First-principles data

- monoclinic C11H19NO6 [P2_1]: r2SCAN+rVV10 average C Bader charge 0.64 e, average H Bader charge 0.08 e, average O Bader charge -1.20 e, average N Bader charge -1.29 e
- monoclinic LaNiN3 [C2/m]: r2SCAN average La Bader charge 1.84 e, average Ni Bader charge 0.48 e, average N Bader charge -0.78 e
- monoclinic Sr2InSbP [P2_1/m]: r2SCAN+rVV10 average Sr Bader charge 1.42 e, average In Bader charge 0.11 e, average Sb Bader charge -1.27 e, average P Bader charge -1.68 e
- cubic K2TeBr6: r2SCAN+rVV10 average K Bader charge 0.89 e, average Te Bader charge 1.43 e, average Br Bader charge -0.54 e